Calculated properties

Task: estimate the DFT-HSE06 result for Sn substituting for Ga (site 2 of 2) in MgScIr4Ga2 (P4/mmm) (12.5% Sn).
Answer: density of states within about 0.4 eV of the Fermi level 0.128 states/eV per atom

Task: estimate the DFT-HSE06 result for a neutral Mg-on-Ag antisite (site 1 of 3) in Sr2MgAg4Ga3 (P-4m2) (30-atom cell, from the pure elements) (remark: doubtful: it includes the strain energy of another functional's geometry).
Answer: formation energy 0.0 eV